First-principles data

Calculations on the reaction Ru(acac)* → Ru(CH3C(O)CHC(CH2)O)* + H* on Ru(0001) (acac: acetylacetonate) with RPBE//rev-vdW-DF2 (remark: this method puts whole depositions too far uphill) yield a ΔEr (each adsorbed species calculated separately) of 0.11 eV. Calculations on the reaction [C2H5O]* + Hf(NMe2)4 → NMe2* + [C2H5O]Hf(NMe2)3 (Hf(NMe2)4 = tetrakis(dimethylamido)hafnium) at a full inhibitor layer of ethanol (bound by EtOH → C2H5O* + ½ H2; 5.4 per nm²) on clean Co(0001) surface (1.47 nm² cell) with rev-vdW-DF2//r2SCAN+rVV10 (remark: not checked against measurements) yield a final-state energy with products adsorbed, relative to reactants at infinite separation of -0.01 eV. With RPBE//rev-vdW-DF2, we obtain for the reaction Ru(C6H6)* → Ru(cyclo[CCHCHCHCHCH])* + H* on Al-terminated RuAl(100) (remark: this method puts whole depositions too far uphill) a ΔEr (each adsorbed species calculated separately) of 1.08 eV. With r2SCAN+rVV10//rev-vdW-DF2, we obtain for the reaction RuH2* + H* → RuH* + H2* on Ru/Si-terminated CsCl-type RuSi(110) (remark: this method puts whole depositions too far uphill) a ΔEr (each adsorbed species calculated separately) of 0.51 eV. Calculations on the reaction C2H4(g) → C2H4* (addition to dangling bonds; one C atom bonds to each site) at neighbouring atoms of two dimers in one row (bare Si and bare Si) on 2×1 reconstruction of the clean Si(001) surface (2.36 nm² cell) with RPBE//r2SCAN+rVV10 (remark: not checked against measurements; a state with two lone dangling bonds may have a lower, spin-polarized form) yield a reaction energy from separated reactants to product of -1.32 eV. Calculations on the reaction OH* + Hacac → acac* + H2O (Hacac = acetylacetone (enol)) on methylated amorphous SiO2 (a model of SiOCH), with 2.8 Si-CH3 and 1.4 OH per nm² (1.45 nm² cell) with rev-vdW-DF2//r2SCAN+rVV10 (remark: not checked against measurements; one patch of a glass that a learned potential made; the slab may have a lower form) yield a final-state energy with products adsorbed, relative to reactants at infinite separation of 0.27 eV, a reaction energy between isolated reactants and isolated products of 0.36 eV and an energy required to desorb the gaseous product of 0.08 eV. Calculations on the reaction OH* + Hhfac → hfac* + H2O (Hhfac = hexafluoroacetylacetone (enol)) on amorphous Al₂O₃ surface bearing 7.2 OH groups per nm² (1.11 nm² cell) with optB88-vdW//r2SCAN+rVV10 (remark: not checked against measurements; one patch of a glass that a learned potential made; the slab has a lower form) yield a final-state energy with products adsorbed, relative to reactants at infinite separation of -1.43 eV, a reaction energy between isolated reactants and isolated products of -0.07 eV and an energy required to desorb the gaseous product of 1.35 eV. Calculations on the decomposition of surface-bound NH₃ to surface-bound NH₂ and H on Ir(111) with 7.8 coadsorbed NH per nm² (1.03 nm² cell) with r2SCAN+rVV10//rev-vdW-DF2 (remark: not checked against measurements) yield a ΔEr (each adsorbed species calculated separately) of 0.26 eV. With optB88-vdW//rev-vdW-DF2, we obtain for *CH₂CH(CH₂)O → *CH₂CHCH₂ + *O over Mo(111) (remark: not checked against measurements) a ΔEr (each adsorbed species calculated separately) of -1.23 eV. With RPBE//rev-vdW-DF2, we obtain for iodine loss from adsorbed SiF₂I (SiF₂I* → SiF₂* + I*) on the Ni/Si-terminated NiSi(010) slab with bulk axes b < a < c (remark: not checked against measurements) a ΔEr (each adsorbed species calculated separately) of -0.51 eV. Calculations on the reaction BH3(g) + H* → BH2* + H2(g) (exchange with a surface group; the two bonds swap partners) at a surface Ge atom next to Si on (2×1) phase of H-covered Si(001) (2.36 nm² cell) with RPBE//r2SCAN+rVV10 (remark: not checked against measurements) yield an energy of the separated products relative to the separated reactants of 0.05 eV. With RPBE//rev-vdW-DF2, we obtain for *CHNH → *HCN + *H over Rh(111) (remark: not checked against measurements) a ΔEr (each adsorbed species calculated separately) of 0.18 eV.